Computed values

PBEsol gives Cu4In3Sn in Pmm2 (+2% uniaxial strain along [100]) a D(E) averaged from about 0.2 eV below to about 0.2 eV above E_F of 0.348 states/eV per atom, an elastic strain energy of 1.241 meV/atom and a stress along the uniaxial loading direction (positive for tension) of 1.087 GPa.
PBE predicts that MnFe6Pt in Cmmm (at 3 GPa) has a D(E) averaged from about 0.2 eV below to about 0.2 eV above E_F of 1.022 states/eV per atom, a DOS spin polarization near E_F of 16.82 % and a maximum local spin moment of 2.469 μB.
PBEsol predicts that CsCl-type MgRh (remark: doubtful) has a D(E) averaged from about 0.2 eV below to about 0.2 eV above E_F of 0.620 states/eV per atom.
PBEsol+SOC gives cubic AlLiPtSn in F-43m, no. 216 a D(E) averaged from about 0.2 eV below to about 0.2 eV above E_F of 0.248 states/eV per atom and a ⟨v_F⟩ of 6.461 10⁵ m/s.
PBEsol gives tetragonal molybdenum monoarsenide in I4_1md, no. 109 (+1% biaxial strain parallel to (001), zero out-of-plane strain) a D(E) averaged from about 0.2 eV below to about 0.2 eV above E_F of 0.718 states/eV per atom, a ⟨v_F⟩ of 3.397 10⁵ m/s, an elastic strain energy of 4.633 meV/atom and a direction-averaged in-plane stress σ_ip (positive for tension) of 4.714 GPa.
LDA (VWN) predicts that Hf2ZrMoC4 in C2/m (+4.5% shear strain between [100] and [010]) has a D(E) averaged from about 0.2 eV below to about 0.2 eV above E_F of 0.359 states/eV per atom.
GFN1-xTB (tight binding) predicts that rhombohedral C3Ge2 in R3m, no. 160 (-1% equibiaxial strain in (0001)) has a D(E) averaged from about 0.2 eV below to about 0.2 eV above E_F of 0.179 states/eV per atom, an elastic strain energy of 3.043 meV/atom and a direction-averaged in-plane stress σ_ip (positive for tension) of -4.441 GPa.
rev-vdW-DF2 gives InGa3N3Sb in P3m1 (-1% biaxial strain in the (0001) plane) a D(E) averaged from about 0.2 eV below to about 0.2 eV above E_F of 0.128 states/eV per atom, an elastic strain energy of 3.131 meV/atom and a direction-averaged in-plane stress σ_ip (positive for tension) of -3.072 GPa.